* ZnGaPS (R3m, No. 160): r2SCAN (remark: doubtful) phonon thermal conductivity along the c-axis at room temperature 33.60 W/m-K
* NiPdIn2 (P4/mmm, No. 123): HSE06 computed electronic band gap 0.0 eV
* Tl3H2Cl (Immm, No. 71), at 1.5 GPa: PBEsol b lattice parameter 5.787 Å, ρ_calc 9.058 g/cm3, ⟨d⟩ from the Cl site to its 6 NNs 3.045 Å
* Cd3ZnSe4 (R3m, No. 160): HSEsol frequency of the lowest Γ-point optical mode (negative values denote imaginary frequencies) 30.09 1/cm